{"compound": "bct Si", "space_group": "I4/mmm", "system": "under uniaxial strain of +0.75% in the [001] direction", "method": "CHGNet 0.3.0 (machine-learned potential)", "energy relative to the unstrained cell [meV/atom]": 0.468, "uniaxial stress, positive in tension [GPa]": 0.870}
{"compound": "RbCsHOCl", "space_group": "P1", "system": "+1.5% equibiaxial strain in (001), other strain components zero", "method": "r2SCAN", "energy relative to the unstrained cell [meV/atom]": 1.607, "mean in-plane stress, positive in tension [GPa]": 0.602}
{"compound": "SnScSbTe4", "space_group": "R3m", "system": "under uniaxial strain of +2% in the [0001] direction", "method": "SCAN+rVV10", "energy relative to the unstrained cell [meV/atom]": 1.637, "uniaxial stress, positive in tension [GPa]": 0.658}
{"compound": "ZrSiC2", "space_group": "P6_3mc", "system": "-1.5% isotropic strain within the (0001) plane", "method": "r2SCAN", "energy relative to the unstrained cell [meV/atom]": 6.457, "mean in-plane stress, positive in tension [GPa]": -5.253}
{"compound": "SnCu4GeS6", "space_group": "Cm", "system": "+1% isotropic strain within the (100) plane", "method": "r2SCAN", "energy relative to the unstrained cell [meV/atom]": 1.811, "mean in-plane stress, positive in tension [GPa]": 1.498}
{"compound": "α-B", "space_group": "R-3m", "system": "-1.2% biaxial strain in the (0001) plane", "method": "LDA", "energy relative to the unstrained cell [meV/atom]": 3.972, "mean in-plane stress, positive in tension [GPa]": -7.567}
{"compound": "SnLiAs", "space_group": "R-3m", "system": "-3% isotropic strain within the (10-10) plane", "method": "r2SCAN", "energy relative to the unstrained cell [meV/atom]": 10.61, "mean in-plane stress, positive in tension [GPa]": -2.638}
{"compound": "Sn2CGe", "space_group": "P63mc", "system": "-3.6% biaxial strain in the (10-10) plane, other dimensions held", "method": "PET-OMat-S (machine-learned potential)", "energy relative to the unstrained cell [meV/atom]": 30.58, "mean in-plane stress, positive in tension [GPa]": -6.542}
{"compound": "Se", "space_group": "P3_121", "system": "[11-20]–[0001] shear strain: +2.25%", "method": "vdW-DF2", "energy relative to the unstrained cell [meV/atom]": 0.825, "shear stress [GPa]": 0.366}
{"compound": "InCu4La", "space_group": "F-43m", "system": "+2% isotropic strain within the (001) plane", "method": "r2SCAN", "energy relative to the unstrained cell [meV/atom]": 4.993, "mean in-plane stress, positive in tension [GPa]": 2.290}
{"compound": "zinc-blende InN", "system": "under uniaxial strain of -2.4% in the [111] direction", "method": "LDA", "energy relative to the unstrained cell [meV/atom]": 5.825, "uniaxial stress, positive in tension [GPa]": -4.938}
{"compound": "ZrKF5", "space_group": "Immm", "system": "-1.5% equibiaxial strain in (001), other strain components zero", "method": "r2SCAN", "energy relative to the unstrained cell [meV/atom]": 3.360, "mean in-plane stress, positive in tension [GPa]": -1.864}
{"compound": "2H-SiC", "space_group": "P63mc", "system": "-1.5% biaxial strain in the (11-20) plane", "method": "PET-OMAD-S (machine-learned potential)", "energy relative to the unstrained cell [meV/atom]": 8.110, "mean in-plane stress, positive in tension [GPa]": -8.486}
{"compound": "Te2SeSO8", "space_group": "Cm", "system": "+3% equibiaxial strain in (010), other strain components zero", "method": "PBEsol", "energy relative to the unstrained cell [meV/atom]": 4.257, "mean in-plane stress, positive in tension [GPa]": 1.364}
{"compound": "InSc2N3", "space_group": "P-3m1", "system": "-3.6% isotropic strain within the (0001) plane", "method": "PET-MAD-S 1.6 (machine-learned potential)", "energy relative to the unstrained cell [meV/atom]": 47.35, "mean in-plane stress, positive in tension [GPa]": -19.15}
{"compound": "LaBaNO", "space_group": "R3m", "system": "+1.5% isotropic strain within the (10-10) plane", "method": "AM05", "energy relative to the unstrained cell [meV/atom]": 3.712, "mean in-plane stress, positive in tension [GPa]": 2.087}